Computed values

crystal, space group, functional, remark, formation energy from the elements [eV atom⁻¹]
Ta2VCrCo2, #12, HSE06, -, 0.21
Li3MoS3F3, #146, PBEsol, -, -1.72
Zr4RhCu, Cmmm, MACE-MPA-0 (machine-learned potential), -, -0.36
ordered K0.5Na0.5AlSi, #99, HSE06, doubtful: it includes the strain energy of another functional's geometry, -0.10
LuZrCu2Ga2, P-6m2, r2SCAN+D3(BJ)+SOC, -, -0.53
SrCaHgP2, #36, r2SCAN, -, -1.02
Li4HgP2, #166, r2SCAN, -, -0.64
YGaCu2Te4, P2/m, PBEsol, -, -0.43
PN2F5, #1, HSE06+D3(BJ), -, -2.05
W3RhAl4, #65, PBEsol, -, -0.15
Sn2C9Si, #156, HSE06, -, 1.14
BaSn2S3, #139, r2SCAN, -, -1.03